When Ge$_{2}$TeS$_{2}$ in Cc, monoclinic (temperature: 600, bands: hse06, carriers: holes, doping: 19) is calculated with r2SCAN's bands fitted to HSE06's (without spin-orbit coupling), the input band gap at the HSE06 level is 1.89 eV.